Crystal; Space group; System; Theory; Remark; Result
rock-salt ZnO; Fm-3m, #225; N_O, doped with 25% nitrogen; PBEsol; doubtful; "total magnetization of the cell 0.383 Bohr magnetons; maximum atom-resolved spin moment 0.140 Bohr magnetons"
HfSnSSe3; P3m1; neutral Se vacancy (site 1 of 6), 36-atom cell, from the pure elements; HSE06+D3(BJ); doubtful: it includes the strain energy of another functional's geometry; formation energy E_f 1.7 eV